Within WC, Heusler ZrAu2In is found to have a density of electronic states g(E) within roughly 0.2 eV on either side of the Fermi level of 0.344 states/eV per atom. SrRu2S4O2 [C2, monoclinic] (biaxial ε∥ = +2%, (001) plane) was studied in AM05, where its density of electronic states g(E) within roughly 0.2 eV on either side of the Fermi level equals 0.474 states/eV per atom. In2Ni2Te [P-6m2, hexagonal] was studied in DFT-PBEsol, where its density of electronic states g(E) within roughly 0.2 eV on either side of the Fermi level equals 0.719 states/eV per atom, its spin polarization ratio near the Fermi energy equals -7.93 %, its maximum atom-resolved spin moment equals 0.157 Bohr magnetons, its isotropic shear modulus μ (Hill approximation) equals 23.77 GPa, its Hill-averaged Young's modulus equals 65.47 GPa and its elastic stiffness constant C11 equals 134.1 GPa. La3InO [P4/mmm, tetragonal] was studied in DFT-HSE06, where its density of electronic states g(E) within roughly 0.2 eV on either side of the Fermi level equals 0.701 states/eV per atom. hcp Pb [P63/mmc] was studied in DFT-r2SCAN, where its density of electronic states g(E) within roughly 0.2 eV on either side of the Fermi level equals 0.529 states/eV per atom and its average vF equals 12.09 10⁵ m/s. Within TM, NbGa [Cmcm, orthorhombic] (biaxial ε∥ = -1.5%, (010) plane) (remark: doubtful: the average over energy may be far from the value at the Fermi level itself, and can even change the other way) is found to have a density of electronic states g(E) within roughly 0.2 eV on either side of the Fermi level of 0.263 states/eV per atom. RuCuGaAl [F-43m, cubic] was studied in DFT-r2SCAN, where its density of electronic states g(E) within roughly 0.2 eV on either side of the Fermi level equals 0.414 states/eV per atom, its average vF equals 6.820 10⁵ m/s, its isotropically averaged Drude plasma energy equals 6.558 eV and its mean ρ0 × λ over crystal directions equals 8.843 10⁻¹⁶ Ω m². Within DFT-r2SCAN, Pd3Se2 [R32] is found to have a density of electronic states g(E) within roughly 0.2 eV on either side of the Fermi level of 0.364 states/eV per atom. CdAgCu [I4mm, tetragonal] was studied in DFT-r2SCAN, where its density of electronic states g(E) within roughly 0.2 eV on either side of the Fermi level equals 0.261 states/eV per atom, its isotropically averaged Drude plasma energy equals 8.946 eV, its bare in-plane plasma frequency ωp,ab equals 9.207 eV, its Drude plasma energy ħω_p along the c axis equals 8.400 eV, its mean ρ0 × λ over crystal directions equals 8.460 10⁻¹⁶ Ω m² and its basal-plane ρλ equals 8.036 10⁻¹⁶ Ω m². Ti2PtSi2 [Immm, orthorhombic] was studied in LAK, where its density of electronic states g(E) within roughly 0.2 eV on either side of the Fermi level equals 0.640 states/eV per atom. Ti4CuGaN2 [P-6m2, hexagonal] was studied in DFT (LDA), where its density of electronic states g(E) within roughly 0.2 eV on either side of the Fermi level equals 0.612 states/eV per atom. Li5Ag [P-62m, hexagonal] was studied in DFT-HSE06, where its density of electronic states g(E) within roughly 0.2 eV on either side of the Fermi level equals 0.346 states/eV per atom, its isotropic shear modulus μ (Hill approximation) equals 6.62 GPa, its Hill-averaged Young's modulus equals 17.89 GPa, its elastic stiffness constant C11 equals 28.89 GPa, its elastic stiffness constant C12 equals 19.43 GPa and its elastic stiffness constant C13 equals 10.60 GPa. Within DFT-HSE06, HfCu2In [Fm-3m] is found to have a density of electronic states g(E) within roughly 0.2 eV on either side of the Fermi level of 0.271 states/eV per atom and an average vF of 8.796 10⁵ m/s. Y5RuAl4 [P4/mmm] was studied in AM05, where its density of electronic states g(E) within roughly 0.2 eV on either side of the Fermi level equals 0.373 states/eV per atom. SnGe2 [P-3m1, trigonal] (biaxial ε∥ = -0.5%, (0001) plane) was studied in rVV10, where its density of electronic states g(E) within roughly 0.2 eV on either side of the Fermi level equals 0.061 states/eV per atom. Within BEEF-vdW, ThCr2Si2-type LaCo2Si2 [I4/mmm] is found to have a density of electronic states g(E) within roughly 0.2 eV on either side of the Fermi level of 0.849 states/eV per atom.